Simulation summary

| Formula | Symmetry | Case | Theory | V/N [A^3/atom] |
|---|---|---|---|---|
| Zn3V2O8 (zinc orthovanadate) | P-1, No. 2 | under an applied pressure of 15 GPa | MACE-MPA-0 (machine-learned potential) | 10.5 |
| YPdAuAg | I-4m2, No. 119 | - | r²SCAN | 18.8 |
| IrNiGe4 | P4/mmm, No. 123 | - | PET-OMat-S (machine-learned potential) | 16.7 |
| Sr2SnO4 (strontium orthostannate) | P21/m, No. 11 | - | PBEsol | 17.6 |